DFT results

KNbBr6 (No. 216) | HSE | calculated band gap E_g 2.16 eV
Cs2KZrCl6 (No. 225) | HSE | calculated band gap E_g 1.48 eV
DyWO4Cl (No. 12) | HSE (remark: 4f levels left out) | calculated band gap E_g 4.48 eV
LiCu3MnSe4 (No. 215) | HSE | calculated band gap E_g 0.00 eV